{"compound": "amorphous InGaZnO4 (cooled at 3 K/ps)", "system": "O vacancy (charge +1; the missing O was bonded to 1 Ga and 3 Zn; nearest metals Ga at 1.8 Å, Zn at 2.1 Å, Zn at 2.9 Å, Zn at 3.1 Å and Ga at 3.3 Å)", "method": "r²SCAN", "remark": "not checked against measurements; a learned potential made the glass; it may ionize in a larger cell; this form is never the stable one in HSE06", "root-mean-square width of the entire electron spin resonance spectrum arising from indium, gallium and hydrogen hyperfine interactions [mT]": 89.2, "root-mean-square width of the entire electron spin resonance spectrum arising from indium, gallium and hydrogen hyperfine interactions (neglecting the nucleus that broadens it most) [mT]": 10.1, "PR_spin (fraction of cell, ≈170 atoms)": 0.031}